Simulation summary

1. MgAl2Se4 [I-4, no. 82]: r2SCAN and r2SCAN+rVV10 (remark: signs depend on the cell's orientation) r41 -1.51 pm/V, r63 -1.29 pm/V, r13 0.32 pm/V, r51 0.21 pm/V
2. CuSc5S8 [F-43m, no. 216]: r2SCAN strongest infrared line wavenumber 238 1/cm, intensity of the strongest infrared line 4887 km/mol, summed IR intensity ΣI_IR 8943 km/mol, highest infrared-active longitudinal optical mode frequency 406 1/cm